Mo(110) (clean surface), surface Mo atom (bonded to 10 Mo, and to In of the adsorbate; level with the adsorbate-free surface's top heavy atom; one of 4 alike) beside reacted InMe3 (split into CH3In (on Mo) and 2 × CH3 (on Mo)), surface coverage 0.89 nm⁻² by r2SCAN+rVV10 (remark: other products may be lower) → smallest bonded Mo–Mo distance 2.62 Å, longest Mo-Mo bond distance 3.21 Å, Mo–In bond length to the adsorbate 2.83 Å